Simulation summary

CdZn2S3 [Cc] was studied in r2SCAN with the gap of HSE06, with independent particles, where its film k at 193 nm equals 1.08 and its index of refraction of the film at 193 nm equals 3.14.